DFT results

Compound & Symmetry & Case & Theory & Remark & Result \\
\hline
Fe$_{2}$RuOsP$_{8}$ & C2/m, monoclinic & +2% uniaxial strain along [001], other dimensions held & DFT (PBEsol) & - & energy relative to the unstrained structure 8.159 meV/atom; uniaxial tensile stress (negative in compression) 9.530 GPa \\
cubic CaSiO$_{3}$ perovskite & - & +4.5% biaxial strain in the (110) plane, other dimensions held & rigid-ion Morse (force field) & - & energy relative to the unstrained structure 62.26 meV/atom; average in-plane stress (tensile positive) 20.62 GPa \\
2H-AlCuO$_{2}$ & P6$_{3}$/mmc, hexagonal & -4.5% uniaxial strain along [1-100], other dimensions held & DFT (PBEsol) & - & energy relative to the unstrained structure 22.00 meV/atom; uniaxial tensile stress (negative in compression) -15.42 GPa \\
ordered Hf$_{0.5}$Zr$_{0.5}$O$_{2}$ & Pc, monoclinic & -0.5% biaxial strain in the (001) plane & DFT (PBEsol) & - & energy relative to the unstrained structure 0.718 meV/atom; average in-plane stress (tensile positive) -2.069 GPa \\
Co$_{2}$CaSi$_{2}$ & I4/mmm, tetragonal & -2.4% biaxial strain in the (001) plane & PET-MAD-S 1.6 (machine-learned potential) & - & energy relative to the unstrained structure 13.76 meV/atom; average in-plane stress (tensile positive) -6.332 GPa \\
PdNi2Ga & P4/mmm & +1.6% biaxial strain in the (110) plane & PET-OMat-S (machine-learned potential) & - & energy relative to the unstrained structure 5.394 meV/atom; average in-plane stress (tensile positive) 4.197 GPa \\
AlCu & Pm$\bar{3}$m, cubic & +0.8% biaxial strain in the (001) plane & DFT-LDA & doubtful: the k-mesh, or the interpolation on it, may be too coarse & energy relative to the unstrained structure -1.538 meV/atom; average in-plane stress (tensile positive) -2.518 GPa \\
zircon-type VLuO$_{4}$ & I4$_{1}$/amd, tetragonal & +1% uniaxial strain along [110] & PET-MAD-S 1.6 (machine-learned potential) & - & energy relative to the unstrained structure 0.289 meV/atom; uniaxial tensile stress (negative in compression) 0.716 GPa \\
cinnabar (HgS) & P3221 & +3% biaxial strain in the (0001) plane & rev-vdW-DF2 & - & energy relative to the unstrained structure 3.933 meV/atom; average in-plane stress (tensile positive) 0.799 GPa \\
Zn$_{3}$CaSeTe$_{3}$ & R3m, rhombohedral & -0.8% biaxial strain in the (0001) plane & MACE-MPA-0 (machine-learned potential) & - & energy relative to the unstrained structure 0.932 meV/atom; average in-plane stress (tensile positive) -0.601 GPa \\
BiZnI & Cmcm, orthorhombic & +1.6% uniaxial strain along [001] & r²SCAN+D3(BJ) & - & energy relative to the unstrained structure 1.070 meV/atom; uniaxial tensile stress (negative in compression) 0.594 GPa \\
wurtzite BP & - & +0.8% uniaxial strain along [11-20] & DFT (PBEsol) & - & energy relative to the unstrained structure 0.897 meV/atom; uniaxial tensile stress (negative in compression) 3.146 GPa \\